Calculated properties

ScBP2 (P-3m1) (7.5 GPa) was studied in r2SCAN+rVV10, where its density of electronic states g(E) within roughly 0.2 eV on either side of the Fermi level equals 0.234 states/eV per atom.

gold (Im-3m) was studied in GGA-PBE, where its density of electronic states g(E) within roughly 0.2 eV on either side of the Fermi level equals 0.294 states/eV per atom, its Fermi velocity averaged over the Fermi surface equals 13.67 10⁵ m/s, its elastic stiffness c11 equals 128.7 GPa, its elastic stiffness c12 equals 138.3 GPa and its elastic stiffness c44 equals 54.73 GPa.